Computed values

Task: estimate the a search for surface states (r2SCAN) result for PdSr₂O₃ (space group Immm) (remark: the crystal distorts in a learned potential).
Answer: computed reach of empty surface states into the gap 0.00 eV, computed reach of filled surface states into the gap 0.00 eV and computed part of the gap that surface states fill 0.00 eV

Q: What does a search for surface states (r2SCAN) give for perovskite LuNdO₃ (remark: may differ on a face or cut of like energy; 4f levels left out)?
A: The computed reach of empty surface states into the gap is 1.48 eV, the computed reach of filled surface states into the gap is 0.15 eV and the computed part of the gap that surface states fill is 1.63 eV.

Task: estimate the a search for surface states (r2SCAN) result for BaAg2SnS4 (space group I222) (remark: may differ on a face or cut of like energy).
Answer: computed reach of empty surface states into the gap 0.00 eV, computed reach of filled surface states into the gap 0.00 eV and computed part of the gap that surface states fill 0.00 eV

Task: estimate the a search for surface states (r2SCAN+rVV10) result for MgIn₂Te₄ (magnesium indium telluride) (space group I-4) (remark: may differ on a face or cut of like energy).
Answer: computed reach of empty surface states into the gap 0.00 eV, computed reach of filled surface states into the gap 0.51 eV and computed part of the gap that surface states fill 0.51 eV

Task: estimate the a search for surface states (r2SCAN) result for SnPb₄TeS₄ (space group R3m) (remark: may differ on a face or cut of like energy; a narrow gap among heavy atoms, without spin-orbit coupling).
Answer: computed reach of empty surface states into the gap 0.00 eV, computed reach of filled surface states into the gap 0.00 eV and computed part of the gap that surface states fill 0.00 eV

Task: estimate the a search for surface states (r2SCAN+rVV10) result for InZnAsSe (space group R3m) (remark: may differ on a face or cut of like energy).
Answer: computed reach of empty surface states into the gap 0.00 eV, computed reach of filled surface states into the gap 0.00 eV and computed part of the gap that surface states fill 0.00 eV

Task: estimate the a search for surface states (r2SCAN) result for ordered Mg₀.₇₅Hg₀.₂₅O (space group Pmn2₁).
Answer: computed reach of empty surface states into the gap 0.00 eV, computed reach of filled surface states into the gap 0.11 eV and computed part of the gap that surface states fill 0.11 eV

Task: estimate the a search for surface states (r2SCAN) result for rhombohedral perovskite AlBiO₃ (remark: a learned potential puts a cut that couldn't be used 0.26 J/m² lower).
Answer: computed reach of empty surface states into the gap 0.29 eV, computed reach of filled surface states into the gap 0.04 eV and computed part of the gap that surface states fill 0.34 eV